Calculated properties

With DFT-r2SCAN, we obtain for an In atom (bonded to 5 O and 1 H; to 5 O without the defect; 2.24 Å from the defect) at interstitial H (charge -1; as H on metal; nearest metals Ga at 1.6 Å, Ga at 2.2 Å, In at 2.2 Å, Ga at 2.8 Å and Zn at 3.0 Å) in a-InGaZnO4 cooled at a rate of 270 × 10¹² K/s (remark: not checked against measurements; a learned potential made the glass; usually not the lowest form at this charge; without the cell's charged background, about 0.2 eV higher per unit of positive charge; with the core hole its sign may differ) an initial-state In 1s core-level shift (CLS) from the mean In binding energy in the defect-free film of 0.06 eV and a change in the atom's initial-state In 1s binding energy on introducing the defect of 0.12 eV.
With r²SCAN on r²SCAN+rVV10 geometries, we obtain for the adsorbed product of the step O-H* + O-Hf(NEtMe)3* → (O)2Hf(NEtMe)2* + HNEtMe (earlier: Hf(NEtMe)4 binds at O-H and loses NEtMe as HNEtMe) on α-cristobalite SiO2 (101) with silanol number αOH = 4.9 nm⁻² (single silanols) (coverage 0.61 per nm²) (remark: the product may have lower forms) an adsorption-induced vacuum level shift ΔE_vac (relative to the surface without adsorbate) of -0.61 eV.